compound  case  functional  remark  transition-state energy referenced to the reactants at infinite separation [eV]  Ea from the adsorbed state [eV]  transition-state destabilization by the inhibitor (positive if raised), inhibited minus uninhibited surface at their respective best sites [eV]
amorphous SiO2 film surface with an areal OH density of 4.1/nm²  reaction O-H* + WCl5 → O-WCl4* + HCl at a full inhibitor layer of (dimethylamino)trimethylsilane (bound by SiMe3(NMe2) + H* → SiC3H9* + C2H7N; 2.8 per nm²), less one molecule per cell,, in-plane cell area 1.45 nm²  r²SCAN+rVV10  not checked against measurements; from a constrained structure, not a true saddle; one patch of a glass that a learned potential made; the slab has a lower form  -0.20  0.67  0.35